Crystal; System; Method; Remark; Most negative segregation energy from an interstitial site in bulk WSi2 (negative if segregation is favoured) [eV]
interstitial O at the (112)[1-10] symmetric tilt grain boundary in C11b WSi2; one solute atom per 0.82 nm²; RPBE; not checked against measurements; -1.87